| Crystal | Symmetry | System | Theory | Remark | Result |
|---|---|---|---|---|---|
| 4H-SiC | - | gold interstitial migration, path: the lowest for long-range travel within one plane, charge +1 | PBEsol | not checked against measurements | migration energy barrier 0.91 eV |
| HfN | Fm-3m | Ag migration by the vacancy mechanism, on Hf's site, paired with a vacancy of Hf | PBEsol on r2SCAN geometries | not checked against measurements; activation energies built on it missed their lab check | migration barrier in all three dimensions 3.66 eV; highest transition-state energy among the impurity hops, referenced to the ground-state impurity–vacancy complex 0.48 eV |
| Ta | No. 229 | vacancy-mediated ruthenium diffusion, substitutional on the Ta site, paired with V_Ta | optB86b-vdW on r2SCAN geometries | not checked against measurements | migration barrier in all three dimensions 1.83 eV; highest transition-state energy among the impurity hops, referenced to the ground-state impurity–vacancy complex 1.83 eV; solute–vacancy binding energy (positive = attractive) 0.26 eV |
| Al3Nb(110) surface Al vacancy (D022, Al-terminated) | - | unreconstructed, termination with the lowest surface energy | PBEsol | the same calculation in r2SCAN missed its lab check on pure metals' adatoms | migration barrier parallel to [-110] 0.70 eV; activation energy for diffusion along [-110] (formation + migration), stoichiometric crystal at 300 °C 2.05 eV; migration barrier across [-110] 1.13 eV; Ea of diffusion ⊥ [-110], formation energy included, stoichiometric crystal at 300 °C 2.48 eV |